Simulation summary

Within r2SCAN meta-GGA, an extra Zn atom in amorphous SiOₓ with x = 1.75 (average of the lowest-energy sites of the cells) (remark: not checked against measurements; the glass is a bond-switching model) is found to have a (2+/0) defect level above the top of the valence band of 1.03 eV.
A surface O atom (bonded to La, and to Mo of the adsorbate; 1.8 Å above the adsorbate-free surface's top heavy atom) beside the adsorbed product of the step MoO2Cl2 → MoO2Cl* + Cl* on La2O3(0001) (hexagonal phase, clean surface) (surface coverage 0.83 nm⁻²) was studied in PBEsol ΔSCF on r2SCAN+rVV10 geometries (remark: its lab check passed, but had no case like this; the substrate's O line converged slowly; the product may have lower forms; a little less sure, as it converged slowly), where its O 1s binding energy shift relative to the substrate peak equals 1.06 eV.
SiH2-adsorbed α-cristobalite SiO2 (101) surface, 4.9 single silanol groups/nm² (adsorbed as the whole molecule, 0.61 per square nanometre) was studied in rev-vdW-DF2//r2SCAN+rVV10 (remark: the same calculation in r2SCAN+rVV10 missed its lab check; at best metastable, as a reacted form is lower in r2SCAN+rVV10), where its E_slab+ads − E_slab − E_ads,free equals -1.12 eV.
the reaction MoNCl4* → MoNCl3* + Cl* on Mo/N-terminated β-Mo2N(001) was studied in harmonic transition-state theory on r2SCAN+rVV10//rev-vdW-DF2 (remark: the same calculation in rev-vdW-DF2 missed its lab check on barriers), where its log10(k_f/s⁻¹) at 200 °C equals 4.6, its log10(k_f/s⁻¹) at 300 °C equals 6.0, its log10(k_f/s⁻¹) at 400 °C equals 6.9 and its log10 of the site-normalized backward rate constant in s⁻¹ at unit coverages, 300 °C equals -4.6.